Calculated properties

r2SCAN+rVV10 predicts that a single Zr adatom on monolayer MoTe2 has a shortest interatomic distance to Te at the equilibrium adsorption site (lowest in energy) of 2.78 Å, a had at the global-minimum site (zero at the clean surface's outermost atom) of 1.79 Å, a net atomic charge from Bader analysis at the most stable site of 0.92 e and an abs(ms) of the adatom from Hirshfeld partitioning, lowest-energy adsorption site of 2.06 μ_B.